Calculated properties

praseodymium mononitride [P6$_{3}$mc, #186]
functional: r²SCAN
remark: 4f moments left out
magnetic moment: 0.00 μB/atom

L12 triiron aluminide
functional: r²SCAN
largest atomic moment: 2.58 μB
magnetisation: 1.74 T
size of the spin polarisation at Fermi level: 47 %
lead of parallel spins over the best other order: 136 meV per magnetic atom
expt.: Fe3Al (D03, Fm-3m): ordered moment = 2.14 μB (for Fe, the other Fe site, not Fe1); Fe3Al (Fm-3m): saturation magnetisation = 1.1 T (293 K)

LaAlF$_{6}$ [R-3m, #166]
functional: r²SCAN
volume: 11.5 Å³/atom

Li$_{2}$HfS$_{3}$ [C2/m, #12]
functional: r2SCAN+rVV10
density: 4.56 g/cm³
energy above competing phases: -63 meV/atom
cohesive energy: 4.94 eV/atom